DFT results

| formula | case | method | remark | result |
|---|---|---|---|---|
| amorphous InGaZnO4 of low density (5.24 g/cm³) | mean spectrum of 8 random O atoms, defect-free, quenched sample 4, 1 eV broadening, energy scale calibrated to ZnO's measured peak | r2SCAN with half a core hole | such values missed their lab check; a learned potential made the glass | E_onset (O K-edge, σ = 0.25 Mb) 531.89 eV; intensity-weighted mean energy of the O K-edge absorption (528–548 eV) 538.81 eV; photon energy hν of the single maximum in the O K-edge photoabsorption cross-section 536.8 eV |
| In-Ga-Zn oxide (amorphous, 1:1:4 metal atomic ratio) | O atom (neighbours Ga at 1.86 Å (which has 4 O), Ga at 1.91 Å (4 O), Zn at 2.06 Å (4 O)), defect-free, melt-quenched sample 3, broadened by 1 eV, energy scale aligned to the experimental peak of ZnO | r2SCAN with half a core hole | such values missed their lab check; a learned potential made the glass | E_onset (O K-edge, σ = 0.25 Mb) 532.76 eV; intensity-weighted mean energy of the O K-edge absorption (528–548 eV) 538.71 eV; photon energy hν of the single maximum in the O K-edge photoabsorption cross-section 537.7 eV |
| amorphous Ga2O3 | O atom (neighbours Ga at 1.90 Å (which has 4 O), Ga at 1.91 Å (4 O), Ga at 1.96 Å (5 O); 2.48 Å from the defect) at an O vacancy (charge +2; the missing O was bonded to 3 Ga; nearest metals Ga at 2.3 Å, Ga at 2.4 Å, Ga at 2.7 Å, Ga at 3.0 Å and Ga at 3.3 Å), 1 eV broadening, energy scale calibrated to ZnO's measured peak | r2SCAN with a full core hole | such values missed their lab check; a learned potential made the glass | E_onset (O K-edge, σ = 0.25 Mb) 532.56 eV; intensity-weighted mean energy of the O K-edge absorption (528–548 eV) 538.71 eV; O K-edge XAS peak position (1st of 2 peaks) 533.7 eV; O K-edge NEXAFS peak energy (2nd peak out of 2) 540.3 eV |
| In-Ga-Zn oxide (amorphous, 5:1:3 metal atomic ratio) | O atom (neighbours Ga at 1.93 Å (which has 5 O), Zn at 2.04 Å (4 O), Zn at 2.08 Å (5 O), In at 2.21 Å (6 O)), defect-free, melt-quenched sample 3, broadened by 1 eV, energy scale aligned to the experimental peak of ZnO | LAK with a full core hole on r2SCAN geometries | such values missed their lab check; a learned potential made the glass | E_onset (O K-edge, σ = 0.25 Mb) 531.65 eV; intensity-weighted mean energy of the O K-edge absorption (528–548 eV) 538.78 eV; O K-edge XAS peak position (1st of 4 peaks) 533.7 eV; O K-edge NEXAFS peak energy (2nd peak out of 4) 537.1 eV; O K-edge XAS peak energy E_peak (3rd of 4) 541.3 eV; energy position of peak 4 of 4 in the O K-edge X-ray absorption near-edge structure 546.7 eV |
| amorphous In-Ga mixed oxide with a molar In-to-Ga ratio of 1:1 | O atom (neighbours Ga at 1.84 Å (which has 4 O), Ga at 1.92 Å (4 O), In at 2.09 Å (5 O); 2.4 Å from the defect) at an O vacancy (charge +2; the missing O was bonded to 2 In and 1 Ga; nearest metals In at 2.2 Å, In at 2.2 Å, Ga at 2.3 Å, Ga at 3.5 Å and Ga at 3.5 Å), broadening = 1 eV, energy calibrated to expt. ZnO peak | r2SCAN with half a core hole | such values missed their lab check; a learned potential made the glass | E_onset (O K-edge, σ = 0.25 Mb) 531.65 eV; intensity-weighted mean energy of the O K-edge absorption (528–548 eV) 538.82 eV; O K-edge XAS peak position (1st of 3 peaks) 535.5 eV; O K-edge NEXAFS peak energy (2nd peak out of 3) 538.3 eV; O K-edge XAS peak energy E_peak (3rd of 3) 539.8 eV |
| In-Ga-Zn oxide (amorphous, 1:2:1 metal atomic ratio) | O atom (neighbours Ga at 1.89 Å (which has 4 O), Ga at 1.91 Å (5 O), Zn at 2.14 Å (4 O), In at 2.29 Å (6 O)), defect-free, melt-quenched sample 3, broadened by 1 eV, energy scale aligned to the experimental peak of ZnO | r2SCAN with half a core hole | such values missed their lab check; a learned potential made the glass | E_onset (O K-edge, σ = 0.25 Mb) 532.82 eV; intensity-weighted mean energy of the O K-edge absorption (528–548 eV) 539.04 eV; O K-edge XAS peak position (1st of 4 peaks) 535.0 eV; O K-edge NEXAFS peak energy (2nd peak out of 4) 538.7 eV; O K-edge XAS peak energy E_peak (3rd of 4) 540.5 eV; energy position of peak 4 of 4 in the O K-edge X-ray absorption near-edge structure 543.7 eV |
| amorphous In-Zn mixed oxide with a molar In-to-Zn ratio of 1:1 | O atom (neighbours Zn at 1.94 Å (which has 4 O), Zn at 1.97 Å (4 O), In at 2.13 Å (6 O); 2.43 Å from the defect) at an O vacancy (charge +2; the missing O was bonded to 4 In; nearest metals In at 2.1 Å, In at 2.3 Å, In at 2.3 Å, In at 2.6 Å and Zn at 3.0 Å), broadening = 1 eV, energy calibrated to expt. ZnO peak | LAK with a full core hole on r2SCAN geometries | such values missed their lab check; a learned potential made the glass | E_onset (O K-edge, σ = 0.25 Mb) 531.06 eV; intensity-weighted mean energy of the O K-edge absorption (528–548 eV) 538.14 eV; O K-edge XAS peak position (1st of 4 peaks) 533.3 eV; O K-edge NEXAFS peak energy (2nd peak out of 4) 535.3 eV; O K-edge XAS peak energy E_peak (3rd of 4) 537.7 eV; energy position of peak 4 of 4 in the O K-edge X-ray absorption near-edge structure 543.1 eV |
| amorphous In-Ga-Zn oxide (In:Ga:Zn = 10:1:1) | O atom (neighbours In at 2.10 Å (which has 5 O), In at 2.10 Å (5 O), In at 2.19 Å (6 O)), defect-free, quenched sample 2, 1 eV broadening, energy scale calibrated to ZnO's measured peak | LAK with a full core hole on r2SCAN geometries | such values missed their lab check; a learned potential made the glass | E_onset (O K-edge, σ = 0.25 Mb) 531.12 eV; intensity-weighted mean energy of the O K-edge absorption (528–548 eV) 537.98 eV; O K-edge XAS peak position (1st of 4 peaks) 533.1 eV; O K-edge NEXAFS peak energy (2nd peak out of 4) 535.8 eV; O K-edge XAS peak energy E_peak (3rd of 4) 537.9 eV; energy position of peak 4 of 4 in the O K-edge X-ray absorption near-edge structure 544.7 eV |